Calculated properties

1. intermetallic MnSn4 in Im-3m: r²SCAN bulk elastic modulus 54 GPa
2. francium copper oxide FrCuO2 in Cmcm: GGA-PBEsol bulk elastic modulus 33 GPa
3. intermetallic SrMgTaPt2 in I-4m2: GGA-PBEsol bulk elastic modulus 109 GPa
4. intermetallic TaZn2Al in P4/mmm: GGA-PBEsol bulk elastic modulus 145 GPa
5. Ge3TeSe8 in R-3m: rVV10 bulk elastic modulus 35 GPa
6. Ru in Fm-3m: r²SCAN bulk elastic modulus 335 GPa [measured: Ru (hcp, P63/mmc): bulk modulus = 327 GPa]
7. TaMoAsP in Imm2: PET-OMat-S (machine-learned potential) bulk elastic modulus 189 GPa
8. intermetallic Hf3Rh6ZnGa2 in Immm: PET-MAD-S 1.6 (machine-learned potential) (remark: doubtful: the cell is unstable against strain in DFT) bulk elastic modulus 179 GPa
9. Ag2ZnI4 (silver tetraiodozincate) in P-42m: GFN1-xTB (tight binding) bulk elastic modulus 16 GPa
10. Ag2HgPbSe2Te2 in Fmm2: GGA-PBEsol bulk elastic modulus 47 GPa
11. lithium aluminum cobalt oxide Li2AlCoO4 in P2/m: PET-OMat-S (machine-learned potential) bulk elastic modulus 135 GPa
12. BaZnSiGe2 in I4mm: GGA-PBEsol bulk elastic modulus 64 GPa
13. titanium rhodium nickel boride TiRh2NiB in P4/mmm: MACE-MPA-0 (machine-learned potential) bulk elastic modulus 214 GPa
14. In3Ga2B2As7 in R3m: PET-OMAD-S (machine-learned potential) bulk elastic modulus 66 GPa
15. ordered Mg0.25Hg0.75Te in P-43m: GGA-PBEsol bulk elastic modulus 40 GPa
16. rubidium silver antimonide Rb3Ag3Sb2 in R-3m: PET-OMat-S+D3(BJ) (machine-learned potential) bulk elastic modulus 20 GPa
17. InGa2P2Sb in Imm2: PET-OMAD-S (machine-learned potential) bulk elastic modulus 63 GPa
18. SrAg2S2 in P-3m1: vdW-DF3-opt1 bulk elastic modulus 66 GPa
19. TaPt6Al in P4/mmm: GGA-PBEsol bulk elastic modulus 268 GPa
20. BeCdSe2 in I-42d: GGA-PBEsol bulk elastic modulus 64 GPa
21. magnesium zirconium carbide MgZr3C in Pm-3m: HSE bulk elastic modulus 130 GPa
22. mercury gallium selenide HgGa2Se2 in R-3m: GGA-PBEsol bulk elastic modulus 21 GPa
23. intermetallic PtPdCoNi in Imma: EAM (force field) bulk elastic modulus 210 GPa
24. CaYPS in R3m: PET-OMAD-S (machine-learned potential) bulk elastic modulus 67 GPa
25. Al2NP in P-4m2: GGA-PBEsol bulk elastic modulus 124 GPa
26. Cu2ZnSiO4 in C2/m: SevenNet-l3i5 (machine-learned potential) bulk elastic modulus 144 GPa
27. potassium silver zirconium selenide KAg3ZrSe4 in P-43m: GGA-PBEsol bulk elastic modulus 35 GPa
28. InGa3PSb3 in P3m1: rVV10+SOC bulk elastic modulus 45 GPa
29. Sr6Al4AsP7 in P1: GGA-PBEsol bulk elastic modulus 54 GPa
30. CdHg5Se2Te4 in Cm: Stillinger-Weber (force field) bulk elastic modulus 45 GPa
31. intermetallic HfTi2Zr6Ag3 in Cmmm: GGA-PBEsol bulk elastic modulus 112 GPa
32. W6SiAs in Pm-3: GGA-PBEsol bulk elastic modulus 283 GPa